Calculated properties

According to LAK on r²SCAN geometries, a Zn atom (bonded to 4 O; 3.77 Å from the defect) at an O vacancy holding one H (charge +1; as H on metal; the missing O was bonded to 1 Ga and 2 Zn; nearest metals Ga at 1.9 Å, Zn at 2.1 Å, Zn at 2.2 Å, Zn at 3.0 Å and Ga at 3.0 Å) in low-density non-crystalline InGaZnO4 (mass density 5.24 g/cm³) (remark: such values missed their lab check; a learned potential made the glass; includes a lasting rearrangement of the glass) has a quadrupole coupling C_Q of ⁶⁷Zn of 23.2 MHz.